crystal & system & functional & remark & ε(+1/0) − E$_{VBM}$, a-HfO$_2$ [eV] & ε(-1/-2) − E$_{VBM}$, a-HfO$_2$ [eV] \\
\hline
O-vacancy defect with H and F added, near the a-HfO$_2$/a-SiO$_2$ heterointerface & 0.3 Å from interface 1 on the amorphous HfO$_2$ side & HISS & one site in one model; a metastable level in HSE06; the same calculation in HSE06 missed its lab check & 1.58 & 4.80 \\